According to DFT-r2SCAN, the recoil ejection of AlF from the surface of rearranged amorphous Al2O3 with F (kick away from the surface along its normal, on AlF as a whole incl. bridging ligands, 4 Al-O, 1 Al-F and 1 F-Al anchoring bonds, Al 2.99 Å below the topmost atom, 1.11 nm² cell, 0 K) (remark: a learned potential made the glass) has a mean aluminum-oxygen bond length to the surface before the kick of 1.92 Å, an interatomic distance in the Al–F bond to the surface before momentum transfer of 1.93 Å, an interatomic distance in the F–Al bond to the surface before momentum transfer of 1.85 Å, a d(Al-F) within the group, prior to the kick of 1.82 Å, an initial net Bader charge of the group of 1.66 e and a Bader effective charge of the struck aluminum atom before momentum transfer of 2.53 e.